Computed values

According to LAK on r2SCAN geometries, an In atom (bonded to 5 O; 3.95 Å from the defect) at an O vacancy holding two H (charge 0; as two H on metals; the missing O was bonded to 1 In and 3 Zn; nearest metals Zn at 1.9 Å, In at 2.0 Å, Zn at 2.1 Å, Zn at 2.9 Å and Zn at 3.1 Å) in amorphous InGaZnO4 of low density (4.75 g/cm³) (remark: such values missed their lab check, which had only other elements; a learned potential made the glass) has a ¹¹⁵In quadrupole coupling C_Q (eQV_zz/h) of -139 MHz.